barium nitride hydride (P-3m1, No. 164), (11-20) face, 3.9 Å thick; HSE06; electron affinity (EA): 0.8 eV
ZrPdSi (Pnma), Bi substituting for Zr, 1 in 8; HSE06; substitution energy E_sub: 4.2 eV
TlHF2, thin (100)-oriented layer, film thickness ~9 Å, plane indexed on the ordered lattice, Br replacing the outermost F atoms; sX-LDA; ionization potential (IP): 7.7 eV
Mg2AgInTe4 (I-42m, No. 121), Cd atom occupying an In lattice site (Cd(In)), 1-in-5 replacement; PBEsol; substitution energy E_sub: 0.7 eV
Ta2VFe3 (P63/mmc); PBEsol+SOC; D(E) averaged from about 0.4 eV below to about 0.4 eV above EF: 1.309 states/eV per atom; max. atomic spin moment ms: 0.797 Bohr magnetons; maximum absolute site-resolved orbital moment m_orb: 0.064 Bohr magnetons
Ga3Al4N7 (R-3m); r²SCAN; E_form: -0.9 eV per atom
NaCa3Bi2H (Immm, No. 71), (010) face, 9.4 Å thick; HSE06; electron affinity (EA): 2.0 eV
BaCuBiAs (P4/nmm, No. 129), neutral Ba vacancy (V(Ba)), 32-atom supercell, referenced to the pure elements; r²SCAN+D4; formation energy E_f: 4.2 eV
AuAg2In (P-3m1, No. 164), neutral Au vacancy (V(Au)), 36-atom supercell, referenced to the pure elements; HSE06 (remark: doubtful: it includes the strain energy of another functional's geometry); formation energy E_f: 0.9 eV
CaPt3P (Pm, No. 6), neutral Ca vacancy (V(Ca)), 30-atom supercell, referenced to the pure elements; vdW-DF3-opt1 (remark: doubtful: it includes the strain energy of another functional's geometry); formation energy E_f: 3.8 eV
Y2ZnAl (Fm-3m, No. 225), Ag atom occupying a Zn lattice site (Ag(Zn)), 1-in-8 replacement; PBEsol; D(E) averaged from about 0.4 eV below to about 0.4 eV above EF: 0.675 states/eV per atom
Tb2O2Te (I4/mmm), (101) surface, 7.4 Å film; PBEsol; surface energy γ: 0.9 J m⁻²
AgIn (P6/mmm, No. 191), Li atom occupying an Ag lattice site (Li(Ag)), 1-in-18 replacement; HSE06; D(E) averaged from about 0.4 eV below to about 0.4 eV above EF: 0.322 states/eV per atom
Cu2CoPbSe4 (Fmm2, No. 42); optB88-vdW; magnetic moment per atom: 0.2 μB per atom
CoNi2Sb (P4/mmm, No. 123); MACE-MPA-0 (machine-learned potential); arithmetic mean of the Voigt and Reuss shear moduli: 74.51 GPa; isotropic Young's modulus in the Voigt–Reuss–Hill (VRH) scheme: 194.3 GPa; second-order elastic constant C11: 225.8 GPa; second-order elastic constant C12: 121.8 GPa; second-order elastic constant C13: 126.7 GPa; second-order elastic constant C33: 299.4 GPa
Na4CuAgCl6 (Cmmm, No. 65); PBEsol; V/N: 21 A^3/atom
RuAgF6 (P-31c, No. 163), Fe atom occupying a Ru lattice site (Fe(Ru)), 1-in-6 replacement; PBEsol; substitution energy E_sub: -0.8 eV
Ta4Rh (I4/m), (110) surface, 5.0 Å film; HSE06; D(E) averaged from about 0.2 eV below to about 0.2 eV above EF: 1.086 states/eV per atom
Ta2Ru3Co3 (P4mm, No. 99), neutral Ru vacancy (V(Ru)) (next to 4 Co, 4 Ru and 4 Ta), 32 atoms per supercell; PBEsol; D(E) averaged from about 0.4 eV below to about 0.4 eV above EF: 1.135 states/eV per atom
SrTcO3 (Imma, No. 74), neutral O vacancy (V(O)) (6-fold site), 30 atoms per supercell; r²SCAN; D(E) averaged from about 0.4 eV below to about 0.4 eV above EF: 0.535 states/eV per atom
IrCo4Al5 (P4/mmm, No. 123); PBEsol; D(E) averaged from about 0.2 eV below to about 0.2 eV above EF: 0.439 states/eV per atom; arithmetic mean of the Voigt and Reuss shear moduli: 121.0 GPa; isotropic Young's modulus in the Voigt–Reuss–Hill (VRH) scheme: 303.1 GPa; second-order elastic constant C11: 318.7 GPa; second-order elastic constant C12: 158.8 GPa; second-order elastic constant C13: 134.5 GPa
BaPtGa3 (I4mm, No. 107), (100) face, 8.9 Å thick; HSE06; WF: 3.5 eV
MgAg6Bi (P-6m2, No. 187), Au atom occupying an Ag lattice site (Au(Ag)) (site 2 of 2), 1-in-18 replacement; r²SCAN+SOC (remark: doubtful: it includes the strain energy of another functional's geometry); substitution energy E_sub: -0.3 eV
Ca2MoN3 (P-1), (001) surface, 11.8 Å film; HSE06; electron affinity (EA): 2.5 eV